First-principles data

crystal, symmetry, case, lab value, method, result
rhombohedral Ga6AlN3P4, "R3m, rhombohedral", -, -, r²SCAN, unit-cell parameter a 3.579 Å; lattice parameter c 61.55 Å; D_calc 4.460 g/cc; ⟨d_NN⟩ 2.102 Å
trigonal ScBN2, "P3m1, trigonal", in the unit cell of AlBN2, -, r2SCAN+rVV10, calculated energy band gap 0.00 eV
orthorhombic tin(II) bromide, "Pnma, orthorhombic", -, band gap 3.4 eV, GW (G₀W₀@r2SCAN), calculated lowest direct bandgap 3.606 eV
monoclinic Zn3Sn3S4Se2, "C2/m, monoclinic", -, -, GGA-PBEsol, average distance from the Zn site to its 6 nearest neighbors 2.609 Å